We ran r²SCAN on r²SCAN+rVV10 geometries on a free-standing (101) film of 6 cation layers cut from tetragonal (P42/nmc) HfO2 (indexed on a 3.6 × 3.6 × 5.2 Å cell, bare, doped with 1 Mg for Hf and 1 O vacancy per 45 Å² cell, dopants in the middle layers) (remark: not checked against measurements; includes the doped film's leaving its phase) and found that its solution energy (taking up rock-salt MgO and giving off monoclinic HfO2) is -0.231 eV per Mg and its magnitude of the change on doping in the vacuum-level step is 0.14 eV.